DFT results

SrClBr in P4/nmm, tetragonal, neutral Br antisite on the Cl site, 24 atoms per supercell by r2SCAN → mean outward shift of the defect site's first shell of neighbours 0.054 Å, largest shift of a host atom 0.054 Å